Calculated properties

Crystal & Space group & System & Theory & Remark & Result \\
\hline
GeSn₄S₂Te₃ & I4mm & - & HSEsol & - & calculated smallest direct gap 0.376 eV \\
Li₂PbNBi & P4mm & - & PET-OMAD-S (machine-learned potential) & without LO-TO splitting & highest zone-center phonon frequency 571 cm-1 \\
Si2GeSn & P-6m2 & +2.4% biaxial strain in the (0001) plane, other dimensions held & LDA & - & calculated band gap 0.0 eV \\
Ge2SbGaTe5 & P3m1 & -2.4% biaxial strain in the (0001) plane & LDA & - & calculated band gap 0.0 eV \\